formula & symmetry & case & functional & remark & result \\
\hline
Ga$_2$O$_3$ with an amorphous structure & - & O atom (bonded to 3 Ga; 3.65 Å from the defect) at an O vacancy holding one H (charge -1; as H on metal; the missing O was bonded to 3 Ga; nearest metals Ga at 1.4 Å, Ga at 1.5 Å, Ga at 2.6 Å, Ga at 2.8 Å and Ga at 3.4 Å) & HSE06 on r²SCAN geometries & such values missed their lab check; a learned potential made the glass; the structure isn't a minimum in HSE06; metals trap two of the electrons & C_Q (e²qQ/h) of ¹⁷O 6.67 MHz \\
bare Si(111)-(2×2) with adatoms and rest atoms & - & etch step CF4(g) → CF3 (on 1 Si) + F (on 1 Si), with the surface's Si-Si parted (CF4 breaking its C-F bond), periodic surface cell, 1.54 nm² in area & RPBE//r²SCAN+rVV10 & not checked against measurements & energy of adsorption before the reaction step (negative if bound) 0.13 eV; reaction energy referenced to the separated reactants -1.41 eV; overall reaction energy of the same dissociative step from non-interacting reactants to the most stable final state found (which may not be bonded as written) -2.40 eV \\
WO$_3$ & P2$_1$/c & Br$_{\mathrm{O}}$ defect, at the 4e position coordinated by 2 W atoms, mean bond length 1.97 Å, optimal growth conditions for incorporation, with Br and O chemical potentials of -1.08 and -2.3 eV referenced to the pure elements & r²SCAN with HSE06 band edges & a lower state may be missing; the defect may not keep this charge in a larger cell; not checked against measurements & defect formation energy of the +6 charge state for E$_F$ at the valence band edge -5.34 eV \\
amorphous gallium-zinc oxide (1:2 Ga:Zn) & - & O atom (of those within 4 Å) whose 1s level changes most at an O vacancy (charge 0) & r²SCAN with half a core hole & such values missed their lab check; a learned potential made the glass; some sites include a lasting rearrangement of the glass & first-moment (centroid) shift ΔE of the O K-edge absorption versus the same atom in the defect-free host, mean for 28 sites -0.08 eV; lowest value over 28 sites of the oxygen K-edge X-ray absorption centroid shift, referenced to the same atom without the defect -0.49 eV; O K-edge absorption centroid shift relative to the same atom without the defect, maximum over 28 sites 0.55 eV; SD (1σ) of the shift in O K-edge XANES centroid energy over 28 sites 0.21 eV; shift of the intensity-weighted mean energy of the oxygen K-edge absorption from the same atom's defect-free value, averaged across the 6 sites where the absorber is bound to 2 Ga and 1 Zn -0.12 eV; shift of the intensity-weighted mean energy of the oxygen K-edge absorption from the same atom's defect-free value, averaged across the 5 sites where the absorber is bound to 1 Ga and 2 Zn 0.13 eV \\
the reaction RhCl3* → RhCl2* + Cl* on Al/Rh-terminated RhAl(110) precovered with 4.9 C2H5 per nm² & - & 1.01 nm² cell & optB88-vdW//rev-vdW-DF2 & the same calculation in rev-vdW-DF2 missed its lab check on clean surfaces' barriers; the layer rearranges into a higher form than its reference, and a lower one may exist; further bonds break past the saddle & transition-state energy relative to the adsorbed reactant 0.35 eV; transition-state energy relative to the gas-phase reactant -2.95 eV; E$_{TS}$(covered) − E$_{TS}$(clean), both relative to the gas phase 1.59 eV \\
W(CH3)6 adsorbed on Si-terminated tetragonal WSi2(112) precovered with 4.8 CH3 per nm² & - & 1.24 nm² cell & r²SCAN+rVV10//rev-vdW-DF2 & the same calculation in rev-vdW-DF2 missed its lab check on clean surfaces & ΔE$_{ads}$ (negative for stable adsorption) -0.39 eV; change in adsorption energy relative to the clean surface (positive = weaker binding) 0.22 eV \\
amorphous oxide with a metal composition of In:Ga:Zn = 2:3:1 & - & O atom (bonded to 2 In and 1 Ga; 2.95 Å from the defect) at an O vacancy holding two H (charge +2; as one H on metal and a hydroxyl; the missing O was bonded to 1 In and 2 Ga; nearest metals Ga at 1.9 Å, In at 2.1 Å, Ga at 2.5 Å, In at 3.1 Å and Ga at 3.5 Å) & LAK on r²SCAN geometries & such values missed their lab check; a learned potential made the glass & C_Q (e²qQ/h) of ¹⁷O 4.93 MHz \\
ZrB$_2$ & P6/mmm & Sb$_{\mathrm{B}}$ defect, rich limits from the elemental reference phases or the onset of spontaneous vacancy formation, neglecting secondary compound phases & r2SCAN & not checked against measurements; may not be converged with the cell's size & dissolution energy of Sb from bulk Sb (Zr-rich) 5.97 eV; dissolution energy of Sb from bulk Sb (B-rich) 7.57 eV \\
W(110) with no preadsorbed species & - & band of the antisymmetric C-H stretch of CH3 bonded to C (2 modes per cell) at the reacting site after the step EtSH → SEt* + H* (EtSH dissociates at a bond to H), computational cell 1.1 nm² in area & PBEsol & not checked against measurements; the product may have lower forms & I$_{IR}$ per cell (E ⊥ surface) 2.7 km/mol \\
gas-phase dissociation SbCl2(OSiMe3)⁻ → SbCl2 + OSiMe3⁻ & - & - & ωB97M-V//ωB97X-D3(BJ) & not checked against measurements & ΔE of dissociation at 0 K 2.54 eV \\
gas-phase protolysis MgCp2 + CH3OH → Mg(CH3O)Cp + CpH & - & - & PBE0-D3(BJ)//ωB97X-D3(BJ) & - & molar reaction enthalpy Δ$_r$H at T = 298 K 44.7 kJ/mol \\
hydroxylated monoclinic HfO2(-111), with 2.3 terminal OH and 2.3 bridging OH per nm² & - & C atom (bonded to 2 F, and to O and Hf of the surface) of intact adsorbed CF2, coverage 0.76 per nm² & r²SCAN ΔSCF on r²SCAN+rVV10 geometries & not checked against measurements; at best metastable, as a reacted form is lower; a bond of the surface opens & C 1s XPS peak shift in binding energy, referenced to C with 2 bonded F neighbours in CF$_2$ vapour -4.43 eV; initial-state contribution to the carbon 1s chemical shift from carbon with 2 bonded fluorine neighbours in CF$_2$ vapour -1.13 eV; final-state component ΔE$_{final}$ of the C 1s shift from C bonded to 2 F in CF$_2$ gas -3.30 eV \\